DFT results

## diamond cubic Si [Fd-3m], interstitial Zn, charge +1, 1 unpaired electron
PBEsol (partly with r2SCAN force constants) + T-matrix results
remark: not checked against measurements; leaves out scattering by the defect's spin or reorientation
phonon frequency at the scattering resonance: 2.4 THz

## 4H-silicon carbide, Br_{C} center, 4H, hexagonal C site, charge state +3
r2SCAN + T-matrix results
remark: not checked against measurements; the defect's scattering is probably a little low; a weak resonance can come from the cell's size
phonon frequency at the scattering resonance: 5.0 THz

## aluminum nitride (AlN), Y_{Al} center, charge state q = 0
r2SCAN + T-matrix results
remark: not checked against measurements
phonon frequency at the scattering resonance: 3.8 THz

## gallium arsenide (GaAs), Mgᵢ center, in the q = +2 charge state
r2SCAN + T-matrix results
remark: not checked against measurements; the defect's scattering is probably a little low; a weak resonance can come from the cell's size
phonon frequency at the scattering resonance: 4.4 THz